Simulation summary

face-centered cubic Au; PBE (remark: doubtful); bulk modulus: 141 GPa; vs expt.: bulk modulus 173.2 GPa (fcc, 293 K)
WSSe [#187], -2.4% biaxial strain in the (0001) plane, other dimensions held; GFN1-xTB (tight binding); lowest optical phonon at the zone centre (negative if imaginary): 18.61 cm⁻¹
ordered AgCl0.25I0.75 [#8], at 0.5 GPa; PBE; volume: 34 Å³ per atom
ZrSnSe4, 2D sheet; r²SCAN; work function: 6.1 eV